Simulation summary

## LiNa2OCl (P4/mmm, tetragonal)
DFT-PBEsol results
formation energy: -1.63 eV/atom